Within r2SCAN ΔSCF on r2SCAN+rVV10 geometries, a Ga atom (in C2H6GaO; bonded to O and C, and to 2 O of the surface) of the adsorbed product of the step O-GaEt2* + H2O → O-GaEt(OH)* + C2H6 (earlier: GaEt3 binds at O-H and loses Et as C2H6) on hydroxylated monoclinic HfO2(-111), with 2.3 terminal OH and 2.3 bridging OH per nm² (coverage 0.76 per nm²) (remark: not checked against measurements; the product may have lower forms) is found to have a ΔEB(Ga 2p3/2) referenced to Ga bonded to 3 C in gas-phase Ga(C2H5)3 of -0.07 eV, an initial-state part of the Ga 2p3/2 shift (relative to Ga bonded to 3 C in gaseous GaEt3) of 0.50 eV and a final-state (screening) part of the Ga 2p3/2 shift (relative to Ga bonded to 3 C in gaseous GaEt3) of -0.57 eV.
Within r2SCAN ΔSCF on r2SCAN+rVV10 geometries, a Ga atom (bonded to 3 C, and to O of the surface) of intact adsorbed Ga(iPr)3 on α-cristobalite SiO2(101) slab with single (Q3) silanols at a coverage of 4.9 nm⁻² (adsorbate coverage of 0.61 per nm²) (remark: not checked against measurements) is found to have a core-level Ga 2p3/2 binding-energy shift (relative to Ga bonded to 3 C in gaseous Ga(iPr)3) of -1.15 eV, an initial-state part of the Ga 2p3/2 shift (relative to Ga bonded to 3 C in gaseous Ga(iPr)3) of -0.55 eV and a final-state (screening) part of the Ga 2p3/2 shift (relative to Ga bonded to 3 C in gaseous Ga(iPr)3) of -0.60 eV.
A surface Ga atom (bonded to 3 O, and to As of the adsorbate; level with the adsorbate-free surface's top heavy atom; one of 2 alike) beside reacted AsH3 (split into AsH2 (on Ga) and H (on O)) on bare β-Ga2O3(010) (coverage 0.73 per nm²) was studied in PBEsol ΔSCF on r2SCAN+rVV10 geometries (remark: its lab check passed, but had no case like this; the surface is metastable, as it has a lower form; other products may be lower), where its XPS chemical shift of Ga 2p3/2 from the substrate component equals -0.18 eV.
Within PBEsol ΔSCF on r2SCAN+rVV10 geometries, a surface Ga atom (bonded to 3 N, and to F of the adsorbate; 0.1 Å below the adsorbate-free surface's top heavy atom; one of 2 alike) beside the adsorbed product of the step WF6 → WF5* + F* on clean GaN(10-10) slab (adsorbate coverage of 1.01 per nm²) (remark: its lab check passed, but had no case like this; the product may have lower forms) is found to have a XPS chemical shift of Ga 2p3/2 from the substrate component of 0.47 eV.
Within PBEsol ΔSCF on r2SCAN+rVV10 geometries, a Ga atom (in C2H6Ga; bonded to 2 C, and to Ge of the surface) of reacted GaMe3 (split into C2H6Ga (on Ge) and CH3 (on Ge)) on 2×1-reconstructed Ge(100) slab with both atoms of every dimer singly H-terminated (adsorbate coverage of 0.78 per nm²) (remark: not checked against measurements; other products may be lower) is found to have a shift in gallium 2p3/2 core-electron binding energy (ΔCEBE) from Ga bonded to 3 C in the free Ga(CH₃)₃ molecule of -1.31 eV.